First-principles data

## rhombohedral Li₂NbOsO₆ (R3̄)
DFT-PBE results
total magnetic moment per atom: 0.20 μ_B/atom

## orthorhombic AgMnZrO₄ (Imma)
PBE+U results
total magnetic moment per atom: 0.00 μ_B/atom

## monoclinic RbV₄O₈ (Cm)
PBE+U results
total magnetic moment per atom: 0.39 μ_B/atom

## rhombohedral NiGa₂O₄ (R3m), +2.25% strain applied along the [0001] axis
PBE+U results
total magnetic moment per atom: 0.00 μ_B/atom

## Mg3Mn3CrO8 (C2/m)
DFT-r2SCAN results
total magnetic moment per atom: 0.09 μ_B/atom

## orthorhombic Ba₄AlFeNb₂O₁₂ (Amm2)
DFT-HSE06 results
total magnetic moment per atom: 0.25 μ_B/atom

## NiI2 (C2/m), -0.8% uniaxial strain along [100]
DFT-PBE results
total magnetic moment per atom: 0.00 μ_B/atom

## monoclinic Cr₃MnSe₄ (P2/m)
DFT-HSE06 results
total magnetic moment per atom: 0.12 μ_B/atom